First-principles data

We ran r²SCAN+U on a neutral vacancy on the O sublattice (V_O) in BaCoP₂O₇ (No. 2) (site 2i at 0.27 0.63 0.09, O-rich) and found that its formation enthalpy is 4.4 eV.

When the (001) facet of Ag₂CuP₄O₁₂ (No. 15) (O-terminated, with O and P beneath) is calculated with DFT (r2SCAN), the surface energy is 0.4 J m-2.

We ran DFT (r2SCAN) on a neutral vacancy on the Cu sublattice (V_Cu) in Pt₇Cu (No. 225) (Cu-rich) and found that its formation enthalpy is 0.9 eV.

We ran DFT (r2SCAN) on the (021) surface of ScGe2 (Cmcm) (ending in Ge over Ge and Sc) and found that its surface energy is 1.1 J m-2.

When Cu vacancy in CuGePS (R3m) is calculated with r²SCAN with HSE06 band edges, the trap level E_t − E_v (0/-1) is 0.05 eV and the trap depth E_c − E_t (0/-1) is 0.59 eV.

We ran RPA+ on HSE06's orbitals on Ni migration by the interstitial mechanism in TiO2 (anatase, charge +2, unpaired electrons: 2) (remark: this method missed its lab check) and found that its three-dimensional diffusion barrier is 0.69 eV.

When the (110) facet of ordered Mg₀.₇₅Cd₀.₂₅S (No. 215) (MgCdS₂-terminated, with Mg₂S₂ beneath, from the bulk band edges) is calculated with hybrid DFT (HSE06), the ionization potential (IP) is 7.2 eV.

We ran PBE0 on S on O's site next to Sc on Hf's site in monoclinic HfO2 (P21/c) (remark: a level of S_O–Sc_Hf may be missing) and found that its trap level E_t − E_v (+3/+1) is 2.08 eV and its trap level E_t − E_v (+1/-1) is 2.74 eV.

We ran r²SCAN with HSE06 band edges on C substituting for O (C_O) in MgTe₂O₅ (No. 60) (site 4c at 0 0.44 0.25, in the growth that favours it most) (remark: further charges may be stable) and found that its defect formation enthalpy with the Fermi energy at midgap is 5.20 eV.

When a random alloy of MgTe0.622Se0.378 (F-43m) is calculated with r²SCAN+rVV10, the heat of formation is -1.2 eV atom⁻¹.

We ran r²SCAN with HSE06 band edges on dysprosium replacing tin in Ag2SnGeS4 (Pmn2_1, orthorhombic) (at the chemical potential limit most favorable to the defect) (remark: further charges may be stable) and found that its defect formation enthalpy with the Fermi energy at midgap is 1.44 eV.

When the (210) facet of ZnGeN₂ (No. 14) (N-terminated, with GeN (out of ZnGeN₂), Zn (out of ZnGe), Ge (out of ZnGe), ZnN (out of ZnGeN₂) and N beneath, from the bulk band edges) is calculated with DFT (r2SCAN), the EA is 4.9 eV.

When an electron trapped by its own lattice distortion in CuPdSbS₃ (No. 19) is calculated with DFT (r2SCAN) (remark: no self-trapped carrier was found), the self-trapping energy is 0.00 eV.

We ran hybrid DFT (HSE06) on F substituting for Te (F_Te) in AgCuAl₂Te₄ (No. 82) and found that its trap level E_t − E_v (+1/-1) is 1.25 eV, its trap depth E_c − E_t (+1/-1) is 0.87 eV, its trap level E_t − E_v (-1/-2) is 1.99 eV and its trap depth E_c − E_t (-1/-2) is 0.13 eV.

We ran r²SCAN+U+rVV10 on the (010) surface of CrF5 (Pbcm) (ending in 2 F over F and Cr, from the bulk band edges) and found that its ionization potential (IP) is 9.3 eV.

When a randomly mixed alloy of SiSSe (No. 72) is calculated with r²SCAN+rVV10, the mixing enthalpy is 4.4 meV per atom, the solid-solution interaction parameter W is 0.026 eV per shared site, the ρ is 2.92 g/cm^3 and the departure of the cell volume from Vegard's law (positive if larger) is 0.8 %.

We ran r²SCAN with HSE06 band edges on Y substituting for Sr (Y_Sr) in scheelite-type SrCrO₄ (remark: further charges may be stable) and found that its number of unpaired spins in charge state +1 is 0.00 and its number of unpaired spins in charge state 0 is 1.

We ran r²SCAN with HSE06 band edges on F substituting for O (F_O) in ordered Ga₀.₂₅Al₁.₇₅O₃ (No. 148) (site 18f at 0.0 0.16 0.25, in the growth that favours it most) (remark: further charges may be stable) and found that its formation energy in the +1 charge state with the Fermi level at the valence band maximum is -2.91 eV and its formation energy in the -1 charge state with the Fermi level at the valence band maximum is 10.54 eV.

When the (010) surface of Sr2Sn(Se4)(OH)6·6H2O (P-1) (ending in H over half a plane of O and H, from the bulk band edges) is calculated with r²SCAN+rVV10, the EA is 4.1 eV.

When the (101̄1) facet of Mg₃In (No. 194) (MgIn-terminated, with 2 Mg beneath) is calculated with DFT (r2SCAN), the surface energy is 0.7 J m-2.

We ran r²SCAN with HSE06 band edges on N substituting for O (N_O) in cubic Dy₂O₃ and found that its E_ZPL (electron capture, initial charge 0) is 3.08 eV, its Franck–Condon shift for electron capture at charge 0 is 1.08 eV, its mean phonon energy of the q → q − 1 electron-capture transition with q = 0 is 47 meV, its lower bound on the Huang–Rhys factor S for electron capture in charge state 0 is 23.1, its classical barrier for nonradiative electron capture in the 0 charge state is 0.92 eV and its PL peak position for radiative electron capture by the 0 charge state is 2.00 eV.

When Mg substituting for Ga (Mg_Ga) in ordered In₀.₇₅Ga₀.₂₅P (No. 215) (in the growth that favours it most) is calculated with r²SCAN with HSE06 band edges, the defect formation enthalpy with the Fermi energy at midgap is 0.28 eV.

When Mg substituting for Al (Mg_Al) in LiAlTe₂ (No. 122) (in the growth that favours it most) is calculated with r²SCAN+rVV10 with HSE06 band edges (remark: further charges may be stable), the defect formation enthalpy with the Fermi energy at midgap is 0.05 eV.

When H in an interstitial position (Hᵢ) in YMoB₄ (No. 55) (in the growth that favours it most) is calculated with r²SCAN with HSE06 band edges, the defect formation enthalpy with the Fermi energy at midgap is 1.47 eV.

We ran r²SCAN with HSE06 band edges on a vacancy on the O sublattice (V_O) in α-Ga₂O₃ (No. 167) (remark: further charges may be stable) and found that its zero-phonon line energy E_ZPL for capture of a hole by the defect with charge 0 is 3.09 eV, its E_rel (h⁺ capture at q = 0) is 1.43 eV, its mean energy of the phonons coupled to hole capture by a centre of charge 0 is 41 meV, its lower limit on the Huang–Rhys factor for hole capture by a center of charge 0 is 34.5, its classical activation energy for non-radiative capture of a hole by the defect with charge 0 is 0.48 eV and its emission maximum assuming radiative hole capture by a center of charge 0 is 1.66 eV.

When the (001) surface of Sr3CoRuO6 (C2/c) (ending in Sr over O and, on the other side, ending in O over SrCo, pattern: 2 of 2 that end so) is calculated with r²SCAN+U, the average surface formation energy is 1.20 J m-2, the energy of occupied surface states above the valence band maximum is 0.17 eV and the average tensile surface stress (τ_11 + τ_22)/2 is -0.1 N/m.

When Tl₃Pm₂ErTe₆ (No. 12) is calculated with r²SCAN+rVV10, the d_NN(Er–Te) is 3.07 Å, the d_NN(Pm–Te) is 3.15 Å and the d_NN(Tl–Te) is 3.42 Å.

When the (101) surface of LaNi2In (Pmma) (ending in La over Ni and, on the other side, ending in Ni over In) is calculated with DFT (r2SCAN), the average surface formation energy is 1.16 J m-2 and the average tensile surface stress (τ_11 + τ_22)/2 is 1.3 N/m.

When F substituting for Se (F_Se) in SrAl₂Se₄ (No. 66) (site 8l at 0.24 0.92 0) is calculated with r²SCAN+rVV10 with HSE06 band edges, the number of unpaired spins in charge state +1 is 0.00, the number of unpaired spins in charge state 0 is 1 and the number of unpaired spins in charge state -1 is 0.00.

When a native As interstitial (Asᵢ) in Ba₂MgAs₂ (No. 36) is calculated with r²SCAN+rVV10 with HSE06 band edges, the E_ZPL (electron capture, initial charge +1) is 0.77 eV and the Franck–Condon shift for electron capture at charge +1 is 0.47 eV.

When the (0001) facet of Ga₂Al₄O₉ (No. 165) (Al-terminated, with 3 O and Al beneath, from the bulk band edges) is calculated with hybrid DFT (HSE06), the EA is 0.9 eV.

When F substituting for Se (F_Se) in Cs₂CdSn₃Se₈ (No. 19) (site 4a at 0.24 0.63 0.16, in the growth that favours it most) is calculated with r²SCAN+rVV10 with HSE06 band edges (remark: further charges may be stable), the formation energy in the +1 charge state with the Fermi level at the valence band maximum is -0.14 eV and the formation energy in the -1 charge state with the Fermi level at the valence band maximum is 2.88 eV.